DFT results

## silicon–ruthenium neutral-atom pair in isolation, lowest electronic state found, relative to the separate atoms
scalar-relativistic CCSD(T) results
remark: not checked against measurements
potential energy of interaction with the atoms 0.5 Å apart: 1158.0 eV
potential energy of interaction with the atoms 0.6 Å apart: 660.4 eV
potential energy of interaction with the atoms 0.7 Å apart: 401.5 eV
potential energy of interaction with the atoms 0.8 Å apart: 252.0 eV
potential energy of interaction with the atoms 0.9 Å apart: 158.4 eV
potential energy of interaction with the atoms 1 Å apart: 97.57 eV

## an isolated pair of neutral He and Co atoms, lowest electronic state found, relative to the separate atoms
scalar-relativistic r²SCAN results
remark: not checked against measurements; r2SCAN's free Co atom has a configuration that isn't the lowest in CCSD(T)
potential energy of interaction with the atoms 0.45 Å apart: 162.5 eV
potential energy of interaction with the atoms 0.5 Å apart: 119.0 eV
potential energy of interaction with the atoms 0.6 Å apart: 67.42 eV
potential energy of interaction with the atoms 0.7 Å apart: 39.67 eV
potential energy of interaction with the atoms 0.8 Å apart: 23.50 eV
potential energy of interaction with the atoms 0.9 Å apart: 13.88 eV

## oxygen–technetium neutral-atom pair in isolation, lowest electronic state found, relative to the separate atoms
scalar-relativistic MP2 results
remark: not checked against measurements
potential energy of interaction with the atoms 0.3 Å apart: 2698.8 eV
potential energy of interaction with the atoms 0.35 Å apart: 1830.8 eV
potential energy of interaction with the atoms 0.4 Å apart: 1290.0 eV
potential energy of interaction with the atoms 0.45 Å apart: 938.2 eV
potential energy of interaction with the atoms 0.5 Å apart: 696.4 eV
potential energy of interaction with the atoms 0.6 Å apart: 385.3 eV

## an isolated pair of neutral Br and La atoms, lowest electronic state found, relative to the separate atoms
scalar-relativistic PBE0 results
remark: not checked against measurements
potential energy of interaction with the atoms 1.3 Å apart: 76.98 eV
potential energy of interaction with the atoms 1.4 Å apart: 52.11 eV
potential energy of interaction with the atoms 1.5 Å apart: 35.00 eV
potential energy of interaction with the atoms 1.6 Å apart: 22.80 eV
potential energy of interaction with the atoms 1.8 Å apart: 8.033 eV
potential energy of interaction with the atoms 2 Å apart: 0.775 eV

## indium–bismuth neutral-atom pair in isolation, lowest electronic state found, relative to the separate atoms
scalar-relativistic ωB97M-V results
remark: not checked against measurements; lacks spin-orbit coupling, which matters here
potential energy of interaction with the atoms 1.2 Å apart: 146.8 eV
potential energy of interaction with the atoms 1.3 Å apart: 94.83 eV
potential energy of interaction with the atoms 1.4 Å apart: 61.69 eV
potential energy of interaction with the atoms 1.5 Å apart: 40.29 eV
potential energy of interaction with the atoms 1.6 Å apart: 26.31 eV
potential energy of interaction with the atoms 1.8 Å apart: 10.91 eV

## an isolated pair of neutral Ar and Ru atoms, lowest electronic state found, relative to the separate atoms
scalar-relativistic r²SCAN results
remark: not checked against measurements
potential energy of interaction with the atoms 0.6 Å apart: 822.4 eV
potential energy of interaction with the atoms 0.7 Å apart: 499.5 eV
potential energy of interaction with the atoms 0.8 Å apart: 302.4 eV
potential energy of interaction with the atoms 0.9 Å apart: 183.0 eV
potential energy of interaction with the atoms 1 Å apart: 114.4 eV
potential energy of interaction with the atoms 1.1 Å apart: 73.24 eV

## an isolated pair of neutral Se and I atoms, lowest electronic state found, relative to the separate atoms
scalar-relativistic Hartree-Fock results
remark: not checked against measurements
potential energy of interaction with the atoms 1.3 Å apart: 67.93 eV
potential energy of interaction with the atoms 1.4 Å apart: 46.12 eV
potential energy of interaction with the atoms 1.5 Å apart: 30.86 eV
potential energy of interaction with the atoms 1.6 Å apart: 20.22 eV
potential energy of interaction with the atoms 1.8 Å apart: 7.879 eV
potential energy of interaction with the atoms 2 Å apart: 2.318 eV

## neon–arsenic neutral-atom pair in isolation, lowest electronic state found, relative to the separate atoms
scalar-relativistic PBE0 results
remark: not checked against measurements
potential energy of interaction with the atoms 1.6 Å apart: 4.907 eV
potential energy of interaction with the atoms 1.8 Å apart: 3.075 eV
potential energy of interaction with the atoms 2 Å apart: 1.803 eV
potential energy of interaction with the atoms 2.2 Å apart: 0.968 eV
potential energy of interaction with the atoms 2.4 Å apart: 0.510 eV
potential energy of interaction with the atoms 2.6 Å apart: 0.263 eV

## helium–boron neutral-atom pair in isolation, lowest electronic state found, relative to the separate atoms
scalar-relativistic PBE0 results
remark: not checked against measurements
potential energy of interaction with the atoms 0.25 Å apart: 216.8 eV
potential energy of interaction with the atoms 0.3 Å apart: 152.9 eV
potential energy of interaction with the atoms 0.35 Å apart: 109.7 eV
potential energy of interaction with the atoms 0.4 Å apart: 79.55 eV
potential energy of interaction with the atoms 0.45 Å apart: 58.16 eV
potential energy of interaction with the atoms 0.5 Å apart: 42.84 eV

## iron–tungsten neutral-atom pair in isolation, lowest electronic state found, relative to the separate atoms
scalar-relativistic CCSD(T) results
remark: not checked against measurements
potential energy of interaction with the atoms 0.9 Å apart: 213.8 eV

## cobalt–arsenic neutral-atom pair in isolation, lowest electronic state found, relative to the separate atoms
scalar-relativistic MP2 results
remark: not checked against measurements
potential energy of interaction with the atoms 0.25 Å apart: 9249.7 eV
potential energy of interaction with the atoms 0.8 Å apart: 273.2 eV
potential energy of interaction with the atoms 0.9 Å apart: 164.0 eV
potential energy of interaction with the atoms 1.1 Å apart: 56.25 eV
potential energy of interaction with the atoms 1.2 Å apart: 32.59 eV
potential energy of interaction with the atoms 2 Å apart: -1.479 eV

## an isolated pair of neutral Sb and Tl atoms, lowest electronic state found, relative to the separate atoms
scalar-relativistic LDA results
remark: not checked against measurements; lacks spin-orbit coupling, which matters here
potential energy of interaction with the atoms 2 Å apart: 2.237 eV
potential energy of interaction with the atoms 2.2 Å apart: -0.400 eV
potential energy of interaction with the atoms 2.4 Å apart: -1.580 eV
potential energy of interaction with the atoms 2.6 Å apart: -2.048 eV